Relaxed structures from a DFT study of an O vacancy near the interface of Al2O3 on In0.5Ga0.5As(110)

They can include metastable forms and reference structures, such as a clean host or a free molecule. Learned potentials proposed many of the starting structures, and made any amorphous part.

A periodic cell (Al60As54Ga30H4In24O89), relaxed in r2SCAN:
261
Lattice="11.849 0 0 0 12.4576 0 0.4713 -0.3127 30.4117" pbc="T T T"
As 1.635 4.112 0.15
As 1.617 8.219 0.189
As 7.359 8.271 0.175
As 1.619 12.412 0.316
As 7.82 4.161 0.437
Ga 3.08 6.173 0.49
Ga 9.074 1.919 0.643
Ga 8.901 6.471 0.662
Ga 8.933 10.048 0.719
Ga 2.723 10.28 0.834
As 7.725 12.294 0.798
Ga 2.736 2.074 0.867
H 8.527 12.308 2.083
In 0.211 4.111 2.364
In 0.267 8.206 2.44
In 6.107 4.147 2.494
In 6.052 8.192 2.462
In 0.156 12.337 2.501
As 10.474 2.013 2.642
As 4.443 2.097 2.62
As 4.424 6.145 2.584
As 10.43 6.187 2.567
As 4.396 10.234 2.626
As 10.431 10.224 2.648
In 5.833 12.378 2.694
As 1.68 4.083 4.585
As 7.646 4.067 4.625
Ga 9.019 6.149 4.638
As 1.73 8.185 4.626
As 7.614 8.202 4.593
As 1.718 12.362 4.63
Ga 3.052 2.019 4.696
Ga 8.986 1.98 4.661
Ga 3.114 6.119 4.664
Ga 3.059 10.272 4.714
Ga 8.976 10.274 4.664
As 7.585 12.362 4.676
As 10.345 1.961 6.738
In 6.047 4.041 6.722
In 11.942 4.042 6.676
As 4.437 6.106 6.742
As 10.348 6.118 6.726
In 6.036 8.182 6.7
In 11.942 8.194 6.672
As 10.347 10.277 6.719
In 0.103 12.351 6.694
As 4.421 1.978 6.765
As 4.441 10.266 6.76
In 6.024 12.359 6.786
Ga 3.03 1.967 8.827
Ga 8.994 1.952 8.832
As 1.656 4.031 8.793
As 7.63 4.021 8.82
Ga 3.038 6.101 8.783
Ga 8.992 6.101 8.81
As 1.671 8.179 8.768
As 7.633 8.178 8.786
Ga 3.047 10.251 8.81
Ga 8.987 10.263 8.791
As 1.683 12.333 8.787
As 7.623 12.34 8.856
As 4.436 6.078 10.817
As 4.398 1.943 10.902
As 10.316 1.936 10.941
In 6.017 3.994 10.895
In 11.933 4.004 10.907
As 10.323 6.079 10.908
In 6.027 8.152 10.86
In 11.925 8.172 10.854
As 4.446 10.232 10.854
As 10.312 10.248 10.871
In 5.998 12.339 10.924
In 11.931 12.32 10.862
Ga 3.098 6.082 12.873
As 1.729 8.153 12.891
Ga 3.146 10.205 12.949
Ga 8.853 10.268 12.888
As 1.781 12.278 12.883
Ga 3.087 1.93 13.015
Ga 8.919 1.918 13.026
As 1.737 4.011 12.961
Ga 8.893 6.035 12.954
As 7.56 8.136 12.981
As 7.5 -0.121 13.062
As 7.505 3.977 13.058
In 11.792 8.158 14.797
In 11.855 12.252 14.754
As 10.246 10.222 14.869
As 10.444 1.933 15.005
In 11.993 4.011 15.031
As 10.317 6.018 14.959
As 4.334 6.097 15.007
In 6.022 8.124 15.128
As 4.463 10.238 15.076
As 4.365 1.861 15.199
In 5.915 3.984 15.216
In 6.186 -0.133 15.402
Ga 2.523 6.328 16.679
Ga 2.713 9.895 16.783
As 7.905 3.769 17.003
Ga 8.99 5.97 17.046
As 1.504 12.138 16.979
Ga 2.711 1.972 17.055
As 1.011 8.175 17.102
Ga 9.163 10.271 17.114
As 7.68 8.068 17.208
Ga 9.604 1.69 17.347
As 1.42 4.16 17.335
As 7.846 -0.076 17.462
H 3.47 9.513 18.205
O 3.535 6.674 18.255
H 7.227 3.842 18.363
O 10.723 2.814 18.503
Al 11.335 11.399 18.556
O 10.571 0.438 18.935
O 3.403 1.471 18.879
O 9.948 5.562 18.863
O 4.984 4.134 19.091
Al 11.293 4.429 19.117
Al 2.164 0.138 19.333
Al 3.821 5.384 19.397
Al 3.882 8.008 19.384
Al 7.112 8.534 19.621
O 5.275 9.118 19.563
O 8.086 9.99 19.587
Al 9.815 9.275 19.728
O 0.822 11.184 19.721
Al 11.182 1.772 19.949
O 8.863 7.798 19.927
Al 4.04 2.748 19.955
O 6.286 11.637 20.053
O 2.802 4.154 20.207
O 3.252 11.292 20.21
O 1.138 1.371 20.26
Al 6.266 4.091 20.335
Al 9.015 6.14 20.257
O 2.324 8.393 20.309
O 5.948 2.363 20.389
O 0.71 5.744 20.391
O 4.569 6.65 20.408
Al 4.921 10.657 20.373
O 7.359 5.482 20.494
Al 1.916 10.116 20.527
O 11.375 8.64 20.612
Al 6.352 0.736 20.748
O 10.987 3.629 20.757
O 10.012 10.739 20.838
Al 8.207 11.253 20.761
Al 0.82 7.441 20.856
O 8.084 0.595 21.082
O 6.754 8.019 21.385
Al 1.669 4.667 21.469
Al 5.932 6.418 21.54
O 3.574 2.184 21.636
O 10.686 1.205 21.659
Al 1.884 1.833 21.785
O 5.435 4.591 21.843
O 9.849 5.987 21.867
Al 11.21 10.025 21.944
O 5.286 0.466 22.079
O 4.995 10.233 22.131
Al 9.038 1.459 22.224
Al 10.237 4.257 22.232
O 1.233 10.031 22.15
O 7.752 10.553 22.385
O 1.176 3.249 22.512
O 8.774 3.194 22.6
Al 6.485 9.304 22.552
O 2.641 5.497 22.688
O 0.595 7.129 22.683
O 1.446 0.548 22.948
Al 11.5 0.463 23.041
Al 4.844 2.025 22.971
Al 10.659 7.207 22.994
O 5.198 6.668 23.12
O 10.471 8.932 23.164
Al 4.344 5.091 23.295
O 11.078 11.293 23.309
Al 4.789 11.666 23.251
O 8.955 0.488 23.705
O 11.163 4.441 23.71
Al 1.988 9.719 23.71
O 2.913 8.237 23.826
O 6.477 2.031 23.88
Al 1.982 6.676 23.89
Al 7.977 11.431 23.938
O 4.297 3.474 24.01
O 4.111 0.798 24.144
Al 7.63 3.361 24.099
O 3.221 10.961 24.138
O 6.167 8.779 24.182
O 6.281 11.748 24.212
O 11.201 1.615 24.339
Al 0.494 3.045 24.287
Al 4.552 7.701 24.386
Al 2.373 0.601 24.479
O 6.947 4.811 24.64
O 10.152 6.766 24.618
Al 10.745 10.078 24.585
O 2.084 2.28 24.949
O 3.632 6.074 24.886
O 0.726 9.723 24.914
O 8.884 10.318 24.947
Al 9.537 1.33 25.218
Al 6.055 0.752 25.258
O 8.852 2.974 25.34
Al 11.259 5.386 25.254
O 0.935 6.444 25.377
Al 3.718 2.84 25.549
O 12.111 3.885 25.85
Al 6.575 8.556 25.899
O 2.077 -0.148 26.042
O 7.752 0.536 25.962
Al 3.337 11.066 25.977
O 7.549 7.059 26.07
O 4.841 8.221 26.116
Al 9.3 7.08 26.152
O 5.036 1.852 26.327
Al 6.875 5.36 26.277
O 4.937 11.494 26.325
O 10.793 10.355 26.364
Al 3.807 5.658 26.619
O 3.016 4.035 26.717
O 10.227 5.695 26.757
O 2.538 9.752 26.834
Al 0.672 9.985 26.765
Al 9.006 10.144 26.776
O 10.125 1.469 26.868
O 7.159 9.866 26.924
Al 9.013 3.097 27.146
O 5.396 5.483 27.068
Al 1.208 6.862 27.128
Al 1.347 3.711 27.24
O 9.471 8.415 27.288
O 2.924 7.005 27.422
O 7.757 4.354 27.473
Al 3.764 8.606 27.51
O 12.17 8.315 27.581
Al 7.94 0.385 27.726
Al 5.774 10.772 27.699
Al 1.778 0.367 27.808
O 0.965 2.02 27.813
O 0.772 5.314 27.942
O 0.514 11.504 27.955
O 9.1 11.513 27.971
Al 4.976 1.257 28.077
Al 11.108 1.901 28.244
O 6.302 -0.077 28.296
O 3.405 0.609 28.266
O 8.071 2.036 28.268
O 10.425 3.551 28.316
Al 10.886 5.251 28.346
O 4.767 9.606 28.491
Al 10.686 8.289 28.622
Al 6.974 3.364 28.841
Al 10.743 11.519 28.787
O 5.451 2.621 29.009
O 10.529 6.64 29.355
O 10.711 0.75 29.504
O 10.596 9.848 29.494
H 4.623 5.868 29.757

A periodic cell (Al60As54Ga30H4In24O89, charge +1, net moment 1 μB), relaxed in r2SCAN:
261
Lattice="11.849 0 0 0 12.4576 0 0.4713 -0.3127 30.4117" pbc="T T T"
As 1.609 4.074 0.159
As 1.597 8.186 0.201
As 7.356 8.243 0.175
As 1.581 12.364 0.338
As 7.825 4.114 0.411
Ga 3.056 6.137 0.494
Ga 9.08 1.881 0.638
Ga 8.894 6.439 0.66
Ga 8.926 10.03 0.719
As 7.718 12.268 0.799
Ga 2.692 2.026 0.883
Ga 2.696 10.246 0.861
H 8.505 12.279 2.094
In 0.189 4.078 2.373
In 6.095 4.106 2.47
In 0.245 8.172 2.45
In 6.042 8.157 2.459
In 0.133 12.299 2.526
As 4.421 2.063 2.62
As 4.413 6.108 2.581
As 10.41 6.152 2.576
As 4.385 10.197 2.637
As 10.457 1.978 2.654
As 10.41 10.189 2.663
In 5.815 12.347 2.691
As 7.623 4.034 4.619
As 1.665 4.051 4.593
Ga 8.997 6.115 4.643
As 1.716 8.151 4.632
As 7.593 8.168 4.602
As 1.704 12.33 4.646
Ga 8.962 1.949 4.668
Ga 3.036 1.987 4.7
Ga 3.102 6.085 4.664
Ga 3.045 10.239 4.722
Ga 8.952 10.24 4.674
As 7.565 12.33 4.683
In 6.028 4.011 6.717
In 11.923 4.011 6.679
As 10.329 6.086 6.734
In 6.016 8.15 6.706
In 11.923 8.162 6.672
As 10.326 10.245 6.733
In 11.93 12.32 6.698
As 4.403 1.949 6.774
As 10.325 1.93 6.752
As 4.417 6.074 6.752
As 4.424 10.234 6.773
In 6.003 12.328 6.789
Ga 3.01 1.94 8.83
Ga 8.973 1.924 8.843
As 1.634 4.001 8.805
As 7.611 3.992 8.824
Ga 3.016 6.071 8.789
Ga 8.971 6.072 8.813
As 7.613 8.147 8.799
As 1.65 8.15 8.775
Ga 3.025 10.222 8.812
Ga 8.966 10.232 8.803
As 1.664 12.306 8.793
As 7.605 12.31 8.867
As 4.416 6.048 10.83
As 4.382 1.92 10.911
In 6.002 3.97 10.897
In 11.912 3.98 10.914
As 10.299 6.051 10.921
In 6.007 8.122 10.869
In 11.901 8.139 10.852
As 4.427 10.203 10.861
As 10.293 10.223 10.895
In 5.977 12.312 10.924
In 11.91 12.295 10.858
As 10.295 1.908 10.969
Ga 3.093 6.05 12.89
As 1.712 8.114 12.888
Ga 3.111 10.168 12.934
Ga 8.835 10.238 12.908
As 1.772 12.259 12.875
Ga 3.063 1.921 13.009
Ga 8.885 1.899 13.042
As 1.704 3.988 12.984
Ga 8.88 6.018 12.967
As 7.544 8.115 12.998
As 7.49 3.96 13.072
As 7.474 12.308 13.083
In 11.863 12.236 14.747
In 11.807 8.117 14.809
As 10.264 10.197 14.879
As 10.419 1.893 15.042
As 10.292 6.004 14.985
As 4.35 6.084 15.024
In 11.971 4.001 15.066
As 4.394 10.163 15.08
As 4.329 1.88 15.215
In 5.929 3.964 15.236
In 6.039 8.111 15.156
In 6.011 12.267 15.329
Ga 2.551 6.343 16.696
Ga 2.667 9.899 16.815
As 1.498 12.17 16.976
Ga 2.7 2.037 17.083
As 7.926 3.762 17.062
Ga 9.018 5.979 17.103
As 0.996 8.157 17.13
Ga 9.242 10.137 17.134
As 7.952 -0.167 17.173
As 1.422 4.204 17.345
As 7.674 8.074 17.276
Ga 9.666 1.778 17.416
H 3.444 9.568 18.232
O 3.573 6.714 18.261
H 7.264 3.812 18.426
O 10.788 2.9 18.526
Al 11.365 11.493 18.514
O 10.542 0.52 18.893
O 3.387 1.538 18.876
O 9.973 5.636 18.903
O 5.04 4.182 19.09
Al 11.339 4.521 19.188
Al 2.178 0.174 19.334
Al 3.885 5.435 19.407
Al 3.908 8.052 19.395
O 5.294 9.175 19.521
O 5.911 11.966 19.54
Al 7.113 8.664 19.688
Al 9.858 9.341 19.732
O 0.796 11.211 19.704
O 8.024 10.171 19.783
Al 4.094 2.792 19.944
O 8.862 7.91 19.944
Al 11.188 1.839 19.968
O 2.849 4.206 20.191
Al 4.913 10.774 20.219
O 3.2 11.325 20.214
O 1.131 1.398 20.26
Al 9.02 6.24 20.276
O 2.327 8.407 20.296
O 6.019 2.421 20.404
Al 6.311 4.148 20.355
O 0.703 5.739 20.377
O 4.605 6.712 20.42
O 7.38 5.563 20.502
Al 1.897 10.132 20.5
Al 6.331 0.736 20.617
O 11.397 8.646 20.615
O 10.975 3.647 20.786
Al 0.836 7.446 20.85
O 10.156 10.765 20.87
O 8.052 0.531 21.08
Al 8.471 11.245 21.052
O 6.774 8.1 21.427
Al 1.718 4.696 21.456
O 10.639 1.194 21.629
O 3.619 2.216 21.613
Al 5.963 6.487 21.56
Al 1.934 1.861 21.759
O 5.459 4.644 21.836
O 9.853 6.03 21.873
O 5.326 0.477 22.008
Al 11.284 10.001 21.996
O 5.091 10.316 21.986
O 1.263 10.037 22.146
Al 8.989 1.466 22.224
Al 10.213 4.288 22.242
O 1.222 3.28 22.476
O 8.761 3.203 22.597
Al 6.536 9.413 22.59
O 7.852 10.625 22.573
O 2.673 5.524 22.678
O 0.614 7.134 22.674
O 1.489 0.56 22.897
Al 4.902 2.024 22.942
Al 11.541 0.468 22.968
Al 10.681 7.219 23.013
O 5.231 6.684 23.144
Al 4.773 11.677 23.137
O 10.493 8.944 23.191
Al 4.381 5.107 23.294
O 11.115 11.315 23.329
O 9.01 0.55 23.749
O 11.187 4.468 23.691
Al 1.999 9.72 23.713
O 2.925 8.243 23.822
O 6.486 1.987 23.876
Al 2.006 6.681 23.897
O 4.336 3.482 23.99
O 4.128 0.79 24.095
Al 7.61 3.32 24.113
O 3.248 10.948 24.095
Al 0.574 3.11 24.236
O 6.14 8.819 24.185
Al 7.932 11.58 24.218
O 6.186 11.688 24.164
O 11.323 1.662 24.255
Al 2.389 0.634 24.448
Al 4.565 7.722 24.387
O 6.954 4.785 24.645
O 10.162 6.769 24.626
Al 10.737 10.105 24.614
O 2.124 2.315 24.907
O 3.638 6.081 24.885
O 0.733 9.739 24.913
O 8.898 10.331 25.008
Al 9.77 1.449 25.126
Al 5.867 0.614 25.289
O 8.881 2.962 25.321
Al 11.269 5.393 25.254
O 0.945 6.449 25.375
Al 3.74 2.883 25.537
O 12.132 3.887 25.823
O 7.601 0.3 25.895
Al 6.577 8.562 25.896
Al 3.341 11.064 25.931
O 2.104 -0.127 26.005
O 7.552 7.062 26.049
O 4.845 8.217 26.123
Al 9.303 7.074 26.159
O 4.979 1.838 26.332
Al 6.881 5.361 26.271
O 4.928 11.544 26.32
O 10.808 10.325 26.402
Al 3.816 5.673 26.621
O 3.018 4.053 26.709
O 10.158 1.435 26.814
O 10.23 5.682 26.752
O 2.551 9.758 26.807
Al 0.685 9.97 26.77
Al 9.012 10.117 26.816
O 7.145 9.86 26.942
Al 9.011 3.087 27.12
O 5.404 5.477 27.064
Al 1.211 6.85 27.136
Al 1.354 3.71 27.229
O 9.469 8.39 27.313
O 2.926 7.008 27.427
O 7.769 4.351 27.459
Al 3.76 8.609 27.507
O 12.183 8.304 27.59
Al 7.897 0.332 27.652
Al 5.759 10.778 27.705
Al 1.786 0.367 27.776
O 0.97 2.014 27.779
O 0.768 5.299 27.936
O 0.532 11.509 27.938
O 9.095 11.511 27.971
Al 4.953 1.257 28.096
Al 11.114 1.88 28.219
O 8.038 1.996 28.153
O 6.277 -0.081 28.314
O 3.391 0.592 28.3
O 10.42 3.524 28.281
Al 10.881 5.23 28.344
O 4.742 9.623 28.486
Al 10.7 8.272 28.637
Al 6.98 3.338 28.809
Al 10.751 11.508 28.77
O 5.448 2.629 28.999
O 10.534 6.616 29.357
O 10.71 0.741 29.482
O 10.599 9.842 29.49
H 4.591 5.834 29.753

A periodic cell (Al60As54Ga30H4In24O89, charge +1, net moment 1 μB), relaxed in r2SCAN:
261
Lattice="11.849 0 0 0 12.4576 0 0.4713 -0.3127 30.4117" pbc="T T T"
As 1.652 4.133 0.129
As 1.624 8.239 0.176
As 7.351 8.275 0.182
As 1.629 12.443 0.3
As 7.812 4.156 0.429
Ga 3.092 6.199 0.48
Ga 9.063 1.916 0.656
Ga 8.888 6.47 0.667
Ga 8.93 10.04 0.736
Ga 2.728 10.304 0.811
As 7.72 12.292 0.799
Ga 2.76 2.102 0.855
H 8.53 12.305 2.08
In 0.223 4.132 2.346
In 0.276 8.223 2.432
In 6.115 4.167 2.498
In 6.054 8.213 2.47
In 0.167 12.36 2.49
As 10.486 2.034 2.636
As 4.454 2.119 2.62
As 4.431 6.165 2.579
As 10.438 6.203 2.557
As 10.447 10.244 2.648
As 4.401 10.259 2.605
In 5.842 12.399 2.698
As 1.695 4.111 4.572
As 7.667 4.098 4.621
Ga 9.04 6.178 4.635
As 1.744 8.211 4.617
As 7.637 8.232 4.588
As 1.732 12.391 4.62
Ga 3.065 2.047 4.691
Ga 9.006 2.012 4.658
Ga 3.128 6.147 4.66
Ga 3.072 10.3 4.69
Ga 8.998 10.305 4.667
As 7.61 12.393 4.671
In 0.128 -0.067 6.691
As 10.372 2 6.735
In 0.12 4.08 6.669
In 6.072 4.079 6.716
As 4.464 6.144 6.735
As 10.374 6.155 6.724
In 0.119 8.23 6.669
In 6.065 8.218 6.692
As 4.471 10.303 6.724
As 10.375 10.314 6.724
In 6.05 -0.062 6.776
As 4.45 2.015 6.756
As 1.721 -0.076 8.78
As 7.664 -0.072 8.843
Ga 3.073 2.011 8.82
Ga 9.026 2.001 8.826
As 1.7 4.075 8.781
As 7.66 4.067 8.816
Ga 3.074 6.148 8.776
Ga 9.024 6.146 8.806
As 1.71 8.227 8.761
As 7.667 8.221 8.781
Ga 3.083 10.299 8.762
Ga 9.022 10.306 8.797
As 4.467 6.128 10.823
In 11.975 8.22 10.85
As 4.488 10.286 10.793
In 6.04 -0.066 10.9
In 11.982 -0.08 10.863
As 4.444 1.998 10.905
As 10.373 1.995 10.929
In 6.064 4.058 10.898
In 11.99 4.06 10.894
As 10.383 6.133 10.897
In 6.064 8.199 10.851
As 10.369 10.301 10.879
Ga 3.16 10.267 12.845
As 1.787 -0.121 12.913
Ga 3.144 6.129 12.887
As 1.773 8.202 12.892
Ga 8.924 10.306 12.896
As 7.601 -0.052 13.016
Ga 3.125 1.978 13.007
Ga 8.98 2.006 13.001
As 1.772 4.055 12.968
As 7.61 4.08 13.037
Ga 9.014 6.131 12.97
As 7.631 8.19 12.96
In 11.889 12.298 14.838
In 11.972 8.267 14.917
As 4.533 10.29 14.89
As 10.3 10.251 14.911
As 10.467 1.985 15.022
As 10.437 6.125 15.015
As 4.414 6.154 15.011
In 12.054 4.067 15.059
In 6.078 8.184 15.074
In 6.116 -0.088 15.212
As 4.449 1.986 15.172
In 6.026 4.053 15.16
Ga 2.627 6.461 16.693
Ga 2.982 10.304 16.759
As 1.595 -0.077 16.93
Ga 2.792 2.053 17.029
As 7.953 3.761 17.046
As 8.01 -0.152 17.119
Ga 9.064 5.957 17.057
As 7.67 8.017 17.212
As 1.344 8.476 17.161
Ga 9.254 10.109 17.155
As 1.519 4.284 17.328
Ga 9.707 1.805 17.399
H 3.967 10.431 17.991
O 3.598 6.662 18.326
H 7.222 3.914 18.368
O 10.909 2.871 18.495
O 3.395 1.468 18.898
O 9.988 5.563 18.892
O 10.446 0.55 18.996
O 4.974 4.085 19.134
Al 10.941 11.367 19.081
Al 11.393 4.499 19.162
Al 2.101 0.159 19.284
Al 3.785 5.303 19.405
Al 3.868 7.867 19.578
Al 7.032 8.445 19.623
O 5.171 9.048 19.553
O 8.024 9.9 19.639
Al 9.727 9.121 19.692
O 0.736 11.181 19.687
O 8.766 7.695 19.95
Al 11.191 1.855 19.998
Al 4.019 2.702 19.993
O 6.255 11.631 19.971
O 2.767 4.1 20.236
O 3.17 11.293 20.217
O 1.109 1.358 20.29
Al 8.992 6.047 20.279
O 2.291 8.376 20.328
Al 4.85 10.651 20.278
O 5.938 2.312 20.393
Al 6.239 4.031 20.39
O 0.692 5.7 20.395
O 7.338 5.409 20.537
O 4.511 6.518 20.531
Al 1.852 10.116 20.492
O 11.304 8.58 20.587
O 10.053 10.758 20.675
Al 8.089 11.209 20.746
Al 6.302 0.695 20.767
O 10.952 3.621 20.78
Al 0.78 7.407 20.873
O 8.043 0.535 21.079
O 6.672 7.961 21.386
Al 1.652 4.616 21.508
Al 5.926 6.33 21.614
O 10.657 1.186 21.676
O 3.551 2.16 21.678
Al 1.865 1.788 21.817
O 5.434 4.505 21.914
O 9.817 5.936 21.89
Al 11.175 9.974 21.921
O 5.228 0.416 22.068
O 1.178 9.983 22.12
O 4.975 10.216 22.051
Al 8.999 1.411 22.227
Al 10.194 4.206 22.273
O 7.746 10.5 22.364
O 1.138 3.202 22.539
Al 6.433 9.274 22.532
O 8.73 3.142 22.607
O 2.614 5.452 22.715
O 0.557 7.089 22.681
O 1.41 0.499 22.97
Al 4.813 1.978 23.011
Al 10.62 7.16 23.007
Al 11.461 0.428 23.056
O 10.407 8.891 23.113
O 5.193 6.596 23.184
O 11.006 11.247 23.247
Al 4.737 11.606 23.223
Al 4.314 5.034 23.348
O 8.925 0.438 23.703
O 11.124 4.398 23.743
Al 1.954 9.672 23.688
O 2.879 8.188 23.801
O 6.437 1.958 23.888
Al 1.951 6.631 23.914
Al 7.94 11.387 23.94
Al 7.575 3.296 24.116
O 4.263 3.423 24.056
O 3.209 10.883 24.122
O 4.074 0.73 24.153
O 6.109 8.761 24.163
O 6.24 11.679 24.169
Al 0.458 3.002 24.326
O 11.168 1.563 24.366
Al 4.51 7.663 24.4
Al 2.334 0.579 24.5
O 6.918 4.761 24.645
O 10.129 6.747 24.634
Al 10.698 10.036 24.556
O 3.577 6.04 24.91
O 0.677 9.685 24.874
O 8.842 10.252 24.925
O 2.054 2.248 24.973
Al 9.486 1.274 25.233
Al 5.972 0.634 25.291
O 8.806 2.916 25.347
Al 11.228 5.352 25.282
O 0.896 6.416 25.389
Al 3.685 2.808 25.6
O 12.084 3.853 25.881
Al 6.542 8.532 25.882
O 2.044 -0.204 26.039
O 7.712 0.449 25.952
Al 3.324 11.031 25.962
O 7.515 7.035 26.055
O 4.808 8.197 26.116
Al 9.265 7.057 26.164
O 5.008 1.813 26.34
Al 6.845 5.33 26.276
O 10.759 10.342 26.325
O 4.932 11.5 26.292
Al 3.767 5.627 26.646
Al 0.635 9.966 26.742
O 2.98 4.005 26.754
O 10.18 5.664 26.766
O 2.507 9.717 26.802
Al 8.977 10.117 26.766
O 10.076 1.421 26.88
O 7.126 9.843 26.905
O 5.364 5.455 27.061
Al 1.17 6.842 27.143
Al 8.976 3.066 27.15
Al 1.312 3.685 27.289
O 9.442 8.397 27.288
O 2.889 6.981 27.433
O 7.725 4.329 27.476
Al 3.724 8.582 27.511
O 12.133 8.302 27.57
Al 7.92 0.35 27.725
Al 5.752 10.755 27.685
Al 1.749 0.321 27.828
O 0.935 1.978 27.822
O 0.478 11.464 27.95
O 0.727 5.299 27.955
O 9.076 11.474 27.973
Al 4.955 1.231 28.092
O 3.389 0.562 28.237
Al 11.076 1.863 28.244
O 6.277 -0.104 28.295
O 8.024 2.006 28.258
O 10.397 3.516 28.31
Al 10.841 5.224 28.358
O 4.722 9.61 28.466
Al 10.658 8.272 28.627
Al 10.716 11.492 28.8
Al 6.943 3.341 28.85
O 5.417 2.597 29.029
O 10.501 6.624 29.355
O 10.688 0.72 29.509
O 10.58 9.825 29.502
H 4.64 5.895 29.749
